DFT results

CaNiSn (space group P4/nmm, #129), +1% [001] uniaxial strain | r²SCAN | mean lateral strain ε_lat: -0.215 %
ZrWCrC (space group P6̄m2, #187), in the ZrTaCrC lattice | PBEsol | D(E) averaged from about 0.2 eV below to about 0.2 eV above EF: 1.047 states/eV per atom
Mo₂Co₅Rh (space group Amm2, #38), (010) plane strained biaxially by +3%, remaining dimensions unchanged | r²SCAN | D(E) averaged from about 0.2 eV below to about 0.2 eV above EF: 0.620 states/eV per atom | spin polarization around the Fermi energy: 16.03 % | largest local magnetic moment (spin contribution): 1.126 μ_B
Mg₂Hg₃S₅ (space group I4̄m2, #119) | PBEsol (remark: without LO-TO splitting) | top zone-centre optical mode: 364 cm-1
Cs2ReF6 (space group P-3m1) | SevenNet-0 (machine-learned potential) | average volume per atom: 20.0 A^3/atom
TaCo (space group P4/nmm) | PBEsol | enthalpy of formation: -0.11 eV atom⁻¹
NiPdAuZn₃ (space group I4/mmm, #139), +0.75% (110) biaxial strain | HSE06 | D(E) averaged from about 0.4 eV below to about 0.4 eV above EF: 0.234 states/eV per atom | strain-induced change in total energy: 1.065 meV per atom | mean biaxial stress (tension positive): 1.689 GPa
TaVB₄ (space group Pmma, #51) | HSE06 | lowest optical phonon frequency at Γ (imaginary shown as negative): 128.4 cm-1